Simulation summary

crystal & symmetry & case & functional & remark & result \\
\hline
Ga & Cmcm & (010) surface, 12.0 Å film & WC & - & mean density of states in a window of roughly ±0.2 eV centred on EF 0.432 states/eV per atom \\
(10-11)-oriented Ba4Zn2In surface & R-3m & film 9.8 angstroms in thickness & vdW-DF & - & mean density of states in a window of roughly ±0.2 eV centred on EF 0.827 states/eV per atom \\
W2RuNi & - & (100) film, about 8 Å thick ({110} on the underlying tetragonal axes), with Co for the outermost Ni & HSE06 & - & mean density of states in a window of roughly ±0.2 eV centred on EF 0.758 states/eV per atom \\
Sc3HfSn2C2 & P3m1 & - & r2SCAN+SOC & - & mean density of states in a window of roughly ±0.2 eV centred on EF 0.324 states/eV per atom \\
(101)-oriented Nb4GaSb2 surface & I4/mcm & film 11.2 angstroms in thickness & PBEsol & - & mean density of states in a window of roughly ±0.2 eV centred on EF 0.698 states/eV per atom \\
(110)-oriented ordered CaSnAs0.5P0.5 surface & P4mm & film 5.9 angstroms in thickness & PBEsol & doubtful & mean density of states in a window of roughly ±0.2 eV centred on EF 0.388 states/eV per atom \\
(100)-oriented TiTa2Ge2 surface & P4/mbm & film 10.1 angstroms in thickness & PBEsol & - & mean density of states in a window of roughly ±0.2 eV centred on EF 0.811 states/eV per atom \\
orthorhombic gersdorffite (nickel arsenic sulfide) & - & (010) slab, film 5.6 angstroms in thickness & LDA & - & mean density of states in a window of roughly ±0.2 eV centred on EF 0.878 states/eV per atom \\
Nb3Pd & Cmmm & - & PBEsol & - & mean density of states in a window of roughly ±0.2 eV centred on EF 0.845 states/eV per atom; mean Fermi velocity ⟨vF⟩ 4.558 10⁵ m/s \\
SrCa2MgAu4 & R-3m & (10-10) surface, 7.2 Å film & PBEsol & doubtful & mean density of states in a window of roughly ±0.2 eV centred on EF 0.560 states/eV per atom \\
NiCu & P63/mmc & - & PBEsol & - & mean density of states in a window of roughly ±0.2 eV centred on EF 0.917 states/eV per atom; mean Fermi velocity ⟨vF⟩ 3.129 10⁵ m/s \\
Hf2Co6B & Fm-3m & (111) surface, 17.2 Å film & N12 & - & mean density of states in a window of roughly ±0.2 eV centred on EF 0.769 states/eV per atom; spin polarization P close to the Fermi level -43.08 %; maximum local spin moment 0.715 Bohr magnetons \\
IrCo & - & (010)-oriented film, thickness ≈ 8 Å, indexed as {0001} in the underlying hexagonal cell & HSE06 & - & mean density of states in a window of roughly ±0.2 eV centred on EF 0.414 states/eV per atom; spin polarization P close to the Fermi level 15.06 %; maximum local spin moment 2.353 Bohr magnetons \\
(11-20)-oriented Ti3VCN3 surface & R3m & film 5.9 angstroms in thickness & HSE06 & - & mean density of states in a window of roughly ±0.2 eV centred on EF 0.357 states/eV per atom \\
BaAg2Al2 & I4/mmm & - & r²SCAN & - & mean density of states in a window of roughly ±0.2 eV centred on EF 0.528 states/eV per atom \\
(100)-oriented SrMgZnGa2 surface & I-4m2 & film 4.4 angstroms in thickness & HSE06 & doubtful & mean density of states in a window of roughly ±0.2 eV centred on EF 0.327 states/eV per atom \\
(001)-oriented Au5Cu2 surface & C2/c & film 10.9 angstroms in thickness & PBEsol & doubtful: the cells may differ in a second way, such as a distortion that only some of them made, so their differences needn't come from the stated change & mean density of states in a window of roughly ±0.2 eV centred on EF 0.277 states/eV per atom \\
HfMoGe & Pnma & (100) surface, 13.9 Å film & PBEsol & - & mean density of states in a window of roughly ±0.2 eV centred on EF 0.527 states/eV per atom \\
Ti5Pd3 & P4/mmm & (110) surface, 6.1 Å film & N12 & - & mean density of states in a window of roughly ±0.2 eV centred on EF 1.506 states/eV per atom \\
Pd6InBi2 & P-62m & - & PBEsol & - & mean density of states in a window of roughly ±0.2 eV centred on EF 0.191 states/eV per atom; Hill shear modulus 35.62 GPa; modulus of elasticity (Hill average) 98.43 GPa; elastic stiffness c11 206.5 GPa; elastic stiffness c12 129.3 GPa; elastic stiffness c13 112.7 GPa \\
(001)-oriented Hf2TiNi2 surface & Immm & film 8.4 angstroms in thickness & PBEsol & - & mean density of states in a window of roughly ±0.2 eV centred on EF 1.399 states/eV per atom \\
(11-20)-oriented MgTi4InN2 surface & P-6m2 & film 4.6 angstroms in thickness & r2SCAN+D3(BJ)-ATM & - & mean density of states in a window of roughly ±0.2 eV centred on EF 0.686 states/eV per atom \\
(100)-oriented W2Cr surface & I4/mmm & film 7.6 angstroms in thickness & PBEsol & - & mean density of states in a window of roughly ±0.2 eV centred on EF 0.947 states/eV per atom; spin polarization P close to the Fermi level 4.61 %; maximum local spin moment 1.975 Bohr magnetons \\
Nb2CuSi2 & Immm & - & PBEsol & - & mean density of states in a window of roughly ±0.2 eV centred on EF 0.450 states/eV per atom; Hill shear modulus 110.2 GPa; modulus of elasticity (Hill average) 279.1 GPa; Poisson's ratio (Hill) 0.266; longitudinal wave velocity of the polycrystalline aggregate 6.985 km s⁻¹; polycrystalline transverse sound velocity 3.945 km s⁻¹ \\